Calculated properties

With a mean-field microkinetic model on optB88-vdW//rev-vdW-DF2 (worse than guessing on published processes), we obtain for thermal ALD of MoSi2 by sequential MoOCl4 and then SiH3CH3 exposures on Mo/Si-terminated tetragonal-phase MoSi2(110) (doses: 10 Pa for 2 s then 100 Pa for 10 s, with 5 s purges) (remark: this model missed its lab check; some by-products' volatility is assumed; no growth of MoSi2, with solid C favoured; that may be false, as this functional puts deposition too far uphill) a net Mo growth per cycle at 100 °C of 0.00 atoms/nm² and a net Si growth per cycle at 100 °C of 0.00 atoms/nm².